First-principles data

r2SCAN+rVV10 predicts that the band of the O-H stretch of hydrogen-bonded OH bonded to Si (one mode per cell) at the reacting site before the step O-H* + O-HfI3* → (O)2HfI2* + HI (earlier: HfI4 binds at O-H and loses I as HI) on amorphous SiO2 surface with 4.1 OH groups per nm² (cell covering 1.5 square nanometres) (remark: not checked against measurements; one small patch, and a learned potential made the glass) has an integrated IR absorption intensity per cell, polarised along the surface normal of 25 km/mol.

RPBE gives trisilicon tetranitride (space group P31c) (α-Si3N4-type, uniaxial tension along [2-1-10], other stresses relaxed) (remark: the same calculation in r2SCAN missed its lab check) a tensile σ_ideal (first true-stress peak) of 45.0 GPa.